We ran r2SCAN on r2SCAN+rVV10 geometries on a C atom (in C8H25MoN4; bonded to 3 H and N; one of 8 alike) of reacted Mo(NMe2)4 (turned into C8H25MoN4 (with H from the slab, on O)) on amorphous SiO2 bearing 4.1 OH groups per square nanometer (coverage 0.69 per nm²) (remark: one small patch, and a learned potential made the glass; the surface is metastable, as it has a lower form; other products may be lower) and found that its Bader charge on C in the ground state is 0.32 e, its Bader charge on core-ionised C, counting the hole's positive charge is -0.76 e, its extra electrons in the adsorbate's Bader volumes with the core hole relative to the ground state (overestimate of charge transfer) is 0.07 and its peak-to-peak variation of the initial-state carbon 1s shift among like atoms is 0.52 eV.